Simulation summary

Crystal; Space group; System; Theory; Minimum Fe–B interatomic distance in charge state +2 [angstrom]; Minimum Fe–B interatomic distance in charge state +1 [angstrom]; Minimum Fe–B interatomic distance in charge state 0 [angstrom]
cubic BAs; F-43m; interstitial Fe; DD-RSH-CAM; 2.14; 2.09; 2.08